Simulation summary

At the r²SCAN+SOC level, tetragonal scheelite BiVO₄ (+1.6% biaxial strain in the (001) plane, other dimensions held) shows a m_h* (harmonic average over directions) of 1.180 m_0, an E(ε) − E(0) of 6.485 meV/atom and an average in-plane stress (tensile positive) of 4.897 GPa.